First-principles data

Within r²SCAN+D3(BJ)+SOC, Sc5In2Al [Fmmm, No. 69] is found to have a DOS within ~0.4 eV of EF of 1.083 states/eV per atom.
ScMnRh2 [P4/mmm, No. 123] was studied in r²SCAN+rVV10, where its DOS within ~0.4 eV of EF equals 0.451 states/eV per atom, its spin polarisation of the electronic states near the Fermi level equals 31.41 % and its max. atomic spin moment ms equals 4.006 Bohr magnetons.
As incorporated on the P sublattice in Ag3PO4 [R3c, No. 161] (substituted fraction x = 1/8) was studied in MACE-MPA-0 (machine-learned potential), where its ΔE_sub equals 3.66 eV.
Within DFT-HSE06, MgCd2Se3 [Cc, No. 9] is found to have a mean interatomic distance between selenium and its 4 nearest neighbouring atoms of 2.632 angstrom.